DFT results

r2SCAN shifted to the HSE06 gap predicts that Ra$_2$SrIrO$_6$ (space group Fm$\bar{3}$m) has a refractive index extrapolated to infinite wavelength of 2.31, a high-frequency relative permittivity of 5.33, a refractive index n (λ = 589 nm) of 2.72, a direct absorption edge (α = 1 μm⁻¹) of 2.16 eV, a computed absorption onset relative to the band gap of 0.33 eV and a direct absorption edge (α = 10 μm⁻¹) of 2.35 eV. r2SCAN+rVV10 shifted to the HSE06 gap predicts that Na$_2$NpI$_6$ (space group R$\bar{3}$) has a refractive index extrapolated to infinite wavelength of 2.05, a high-frequency relative permittivity of 4.22, a refractive index n (λ = 589 nm) of 2.22, a birefringence in the long-wavelength limit of 0.012, a birefringence Δn at 589 nm of 0.022 and a direct absorption edge (α = 1 μm⁻¹) of 2.42 eV. r2SCAN shifted to the HSE06 gap predicts that Cs$_4$AmF$_{10}$ (space group C2/m) has a refractive index extrapolated to infinite wavelength of 1.58, a high-frequency relative permittivity of 2.51, a refractive index n (λ = 589 nm) of 1.63, a birefringence in the long-wavelength limit of 0.069, a birefringence Δn at 589 nm of 0.084 and a direct absorption edge (α = 1 μm⁻¹) of 3.28 eV. r2SCAN shifted to the HSE06 gap predicts that CaFe3N3 (space group P21/m) has a refractive index extrapolated to infinite wavelength of 4.06, a high-frequency relative permittivity of 16.5, a refractive index n (λ = 589 nm) of 3.91, a birefringence in the long-wavelength limit of 1.292, a birefringence Δn at 589 nm of 1.335 and a direct absorption edge (α = 1 μm⁻¹) of 1.19 eV. r2SCAN shifted to the HSE06 gap gives HgB$_{12}$H$_{12}$ (space group C2/c) a refractive index extrapolated to infinite wavelength of 1.93, a high-frequency relative permittivity of 3.72, a refractive index n (λ = 589 nm) of 1.99, a birefringence in the long-wavelength limit of 0.243, a birefringence Δn at 589 nm of 0.303 and an Abbe number of 19. r2SCAN shifted to the HSE06 gap predicts that chalcopyrite zinc tin phosphide (space group I$\bar{4}$2d) has a refractive index extrapolated to infinite wavelength of 3.14, a high-frequency relative permittivity of 9.88, a refractive index n (λ = 589 nm) of 3.66, a birefringence in the long-wavelength limit of 0.022, a birefringence Δn at 589 nm of 0.026 and a direct absorption edge (α = 1 μm⁻¹) of 1.72 eV. As measured, it has an electronic permittivity of 8.08 (chalcopyrite, 300 K). r2SCAN+U shifted to the HSE06 gap gives Ca$_2$NiWO$_6$ (space group C2/m) a refractive index extrapolated to infinite wavelength of 2.14, a high-frequency relative permittivity of 4.58, a refractive index n (λ = 589 nm) of 2.21, a birefringence in the long-wavelength limit of 0.020, a birefringence Δn at 589 nm of 0.023 and an Abbe number of 23. r2SCAN+rVV10 shifted to the HSE06 gap gives C$_{13}$H$_{14}$BrNO (space group P$\bar{1}$) a refractive index extrapolated to infinite wavelength of 1.80, a high-frequency relative permittivity of 3.24, a refractive index n (λ = 589 nm) of 1.87, a birefringence in the long-wavelength limit of 0.450, a birefringence Δn at 589 nm of 0.562 and an Abbe number of 13. r2SCAN shifted to the HSE06 gap gives NaTl$_2$InF$_6$ (space group Fm$\bar{3}$m) a refractive index extrapolated to infinite wavelength of 1.72, a high-frequency relative permittivity of 2.95, a refractive index n (λ = 589 nm) of 1.75, an Abbe number of 34, a direct absorption edge (α = 1 μm⁻¹) of 5.49 eV and a computed absorption onset relative to the band gap of 0.00 eV. r2SCAN shifted to the HSE06 gap gives LiCuF$_4$ (space group C2/m) a refractive index extrapolated to infinite wavelength of 1.68, a high-frequency relative permittivity of 2.82, a refractive index n (λ = 589 nm) of 1.73, a birefringence in the long-wavelength limit of 0.384, a birefringence Δn at 589 nm of 0.433 and an Abbe number of 18. r2SCAN+rVV10 shifted to the HSE06 gap gives CsRb$_2$Tl$_3$Br$_6$ (space group C2/m) a refractive index extrapolated to infinite wavelength of 1.86, a high-frequency relative permittivity of 3.47, a refractive index n (λ = 589 nm) of 1.92, a birefringence in the long-wavelength limit of 0.015, a birefringence Δn at 589 nm of 0.017 and an Abbe number of 22. r2SCAN+U shifted to the HSE06 gap gives K5Ti2F12 (space group P1) a refractive index extrapolated to infinite wavelength of 1.44, a high-frequency relative permittivity of 2.06, a refractive index n (λ = 589 nm) of 1.43, a birefringence in the long-wavelength limit of 0.017, a birefringence Δn at 589 nm of 0.011 and a direct absorption edge (α = 1 μm⁻¹) of 1.28 eV.